InGa2AlAs4 [Amm2] | PBEsol | formation energy per atom: -0.3 eV atom⁻¹